formula, theory, remark, standard deviation over sites of the transition level (+1/-1) [eV], "standard deviation over sites of the transition level (+1/-1, after any downhill hop at each charge) [eV]"
interstitial H in amorphous InGaZnO4 of low density (5.53 g/cm³), DD-PBE0, "a learned potential made the glass; not checked against measurements; some of its traps are shallow in r2SCAN, and may ionise in a larger cell", 0.20, 0.21